Task: estimate the r2SCAN+rVV10 result for the reaction H2 → H* + H* on clean Co(0001) surface (0.84 nm² supercell).
Answer: qB(reacting Co, TS) from Bader charge analysis -0.07 e

Q: What does r2SCAN+rVV10 give for the reaction Co(C5H5)(CO)* → Co(C5H5)* + CO* (further dissociation; following CoCp(CO)2 → Co(C5H5)(CO)* + CO*; the grafted Co is bonded to three Rh of the surface) on Rh(111) clean surface (0.99 nm² surface cell) (remark: r2SCAN+rVV10's magnetism here may be an artefact)?
A: The net charge of the reacting Co atom from Bader analysis of the transition state is 0.61 e and the net charge of the reacting C atom from Bader analysis of the transition state is 0.94 e.

Q: What does r2SCAN+rVV10 give for the reaction CoCp(CO)2 → Co(C5H5)(CO)* + CO* (CoCp(CO)2 = dicarbonyl(cyclopentadienyl)cobalt) at a full inhibitor layer of butanethiol (bound by BuSH → C4H9S* + ½ H2; 5.7 per nm²) on bare Ru(0001) (1.57 nm² cell) (remark: a spectator ligand has slipped on or left its metal; the inhibitors move aside, over an unknown barrier)?
A: The qB(reacting Co, TS) from Bader charge analysis is 0.60 e and the qB(reacting C, TS) from Bader charge analysis is 0.40 e.

Q: What does r2SCAN+rVV10 give for the reaction Ru(EtCp)2 → C14H17Ru* + H* (by C-H scission, and then H2O leaves to the gas; Ru(EtCp)2 = bis(ethylcyclopentadienyl)ruthenium) at a full inhibitor layer of acetic acid (bound by AcOH + OH* → C2H3O2* + H2O; 5.7 per nm²), less one molecule per cell, on Co native oxide surface model: wurtzite CoO(0001), 5.7 OH/nm², all bridging (1.40 nm² supercell)?
A: The qB(reacting Co, TS) from Bader charge analysis is 1.23 e, the qB(reacting O, TS) from Bader charge analysis is -1.21 e, the qB(reacting C, TS) from Bader charge analysis is -0.48 e and the qB(reacting H, TS) from Bader charge analysis is 0.49 e.